Calculated properties

crystal & space group & method & directionally averaged hole effective mass (harmonic mean) [m_e] \\
\hline
MgO & Fm-3m & DFT (r2SCAN) & 0.895 \\